FePd6Sb (P4/mmm) was studied in GGA-PBEsol, where its magnetic moment per atom equals 0.58 μB per atom.
tetragonal Co1 Pt7 (#139) was studied in rMS-RPBEl (remark: not the ground state; doubtful: it includes the strain energy of another functional's geometry), where its formation energy from the elements equals -0.07 eV/atom.
Within HSE, MnGeN2 (P63/mmc) (remark: without LO-TO splitting) is found to have a highest phonon wavenumber at q = 0 (without LO–TO splitting) of 795 cm-1.
ZnGa3AsTe4 (P1) was studied in PET-OMAD-S (machine-learned potential), where its compression modulus equals 37 GPa.
Within HSE, rhombohedral N1 Sc1 Ti2 (#166) (on the lattice of Ti2GaN) is found to have a calculated E<sub>gap</sub> of 0.00 eV.
Within GGA-PBEsol, orthorhombic N3 Nb2 Ta1 (#71) (at 1.5 GPa) is found to have a D(E) averaged from about 0.2 eV below to about 0.2 eV above E<sub>F</sub> of 0.440 states/eV per atom.
Within PET-MAD-S 1.6 (machine-learned potential), tetragonal Ag2 F8 Sr1 (#97) is found to have a compression modulus of 31 GPa.
AuCu3-type PuAl<sub>3</sub> was studied in r²SCAN, where its mean atomic volume equals 19.1 Å³/atom.
wurtzite AlAs (P63mc) was studied in GW (G₀W₀@PBE), where its calculated E<sub>gap</sub> equals 2.30 eV. In the lab, AlAs (cubic, F-43m) shows a band gap of 2.16 eV (indirect).
cubic Pd1 Pt1 Ta6 (#200) was studied in HSE03, where its calculated E<sub>gap</sub> equals 0.00 eV.
Within HSE06+D3, monoclinic Hf1 S3 Se1 Ti1 (#8) is found to have a calculated E<sub>gap</sub> of 0.94 eV.
tetragonal Cd2 Pd3 Sc1 (#123) (on the lattice of Mg2ScPd3) was studied in GGA-PBEsol, where its D(E) averaged from about 0.2 eV below to about 0.2 eV above E<sub>F</sub> equals 0.410 states/eV per atom, its elastic stiffness coefficient c<sub>11</sub> equals 170.4 GPa, its elastic stiffness coefficient c<sub>12</sub> equals 148.4 GPa, its elastic stiffness coefficient c<sub>13</sub> equals 157.1 GPa, its elastic stiffness coefficient c<sub>33</sub> equals 146.5 GPa and its elastic stiffness coefficient c<sub>44</sub> equals 72.63 GPa.
MnSe5F (P1) was studied in rev-vdW-DF2, where its magnetic moment per atom equals 0.68 μB per atom.
Hf<sub>2</sub>CS MAX phase was studied in SCAN, where its D(E) averaged from about 0.2 eV below to about 0.2 eV above E<sub>F</sub> equals 0.169 states/eV per atom.
monoclinic Au2 Na2 S5 Se1 (#5) was studied in GGA-PBEsol, where its formation energy from the elements equals -0.34 eV/atom.
monoclinic Nb2 Re2 S7 Te1 (#6) was studied in HISS, where its calculated E<sub>g</sub>^dir equals 1.683 eV and its harmonic average of the effective mass of holes over crystal directions equals 2.883 m_e.